DFT results

r2SCAN+rVV10 run on W₂Mo₂Te₃S₃Se₂ (space group Pm) finished: hole effective mass (harmonic mean over directions) = 1.111 mₑ, highest Γ-point phonon frequency of the simulation cell = 402.6 1/cm, E_mix (ref. WMoS₃Se and WMoTe₃Se, both R3m) = -1.269 meV/atom
PBEsol+D3(BJ) run on MgLa₂GeO₆ (space group R3̄), +3% axial strain along [112̄0] at fixed cross-section finished: computed band gap = 4.29 eV